{"formula": "double perovskite NaLa₂RuO₆", "xc": "r2SCAN", "effective mass of electrons along the crystallographic b axis [m_e]": 2.1, "electron effective mass in a direction tilted 13 degrees from the a axis [m_e]": 6.6, "effective electron mass at 13° to the ab-plane normal [m_e]": 17}